Formula & System & Functional & Force pulling the fragment of 1 Al and 1 Cl back (at 192.46 fs) [eV/Å] & Force pulling the fragment of 1 Al and 1 Cl back (at 254.79 fs) [eV/Å] & Force pulling the fragment of 1 Al and 1 Cl back (at 317.13 fs) [eV/Å] & Force pulling the fragment of 1 Al and 1 Cl back (at 367.77 fs) [eV/Å] & Force pulling the fragment of 1 Al and 1 Cl back (at 418.42 fs) [eV/Å] & Force pulling the fragment of 1 Al and 1 Cl back (at 472.96 fs) [eV/Å] \\
\hline
initially clean Al(111) with 10.9 Cl atoms added per nm² & recoil ejection of AlCl from the surface, kick along the outward normal to the group fragment of 1 Al and 1 Cl as a whole with ligands that it shared with its neighbours, which has 7 Al-Al and 1 Cl-Al bonds to the surface and whose Al lies 5.66 Å below the highest atom, 0.83 nm² cell at 0 K, one trajectory after a recoil of 3.125 eV & r2SCAN molecular dynamics & 0.34 & -0.03 & -0.14 & -0.03 & 0.02 & -0.01 \\